{"compound": "double perovskite TaScBa₂O₆", "system": "temperature: 300", "method": "Boltzmann equation in r²SCAN", "avg. lattice thermal conductivity (LTC) at room temperature with the r2SCAN meta-GGA [W m⁻¹ K⁻¹]": 7.53, "smallest principal value of the lattice thermal conductivity tensor at room temperature from the Boltzmann transport equation with r²SCAN [W m⁻¹ K⁻¹]": 7.53, "anisotropy factor κ_lat(max)/κ_lat(min) at room temperature from the BTE with the r2SCAN meta-GGA": 1.00, "mean ratio of phonon line width to phonon frequency at room temperature (DFT-BTE, r2SCAN) [%]": 1.8, "coherence fraction κC/(κP + κC) at room temperature from r2SCAN BTE calculations [%]": 5}
{"compound": "cubic Y₂O₃", "space_group": "No. 206", "system": "temperature: 300", "method": "Boltzmann equation in r²SCAN", "avg. lattice thermal conductivity (LTC) at room temperature with the r2SCAN meta-GGA [W m⁻¹ K⁻¹]": 13.2, "smallest principal value of the lattice thermal conductivity tensor at room temperature from the Boltzmann transport equation with r²SCAN [W m⁻¹ K⁻¹]": 13.24, "anisotropy factor κ_lat(max)/κ_lat(min) at room temperature from the BTE with the r2SCAN meta-GGA": 1.00, "mean ratio of phonon line width to phonon frequency at room temperature (DFT-BTE, r2SCAN) [%]": 1.3, "coherence fraction κC/(κP + κC) at room temperature from r2SCAN BTE calculations [%]": 7, "experiment": "thermal conductivity 14 W/(m K) (cubic, polycrystal, 300 K)"}
{"compound": "ZrPtGe", "space_group": "F-43m", "system": "temperature: 300", "method": "Boltzmann equation in r²SCAN", "avg. lattice thermal conductivity (LTC) at room temperature with the r2SCAN meta-GGA [W m⁻¹ K⁻¹]": 14.2}
{"compound": "cubic PbGeO₃", "space_group": "No. 221", "method": "Boltzmann equation in r²SCAN", "avg. lattice thermal conductivity (LTC) at room temperature with the r2SCAN meta-GGA [W m⁻¹ K⁻¹]": 3.97}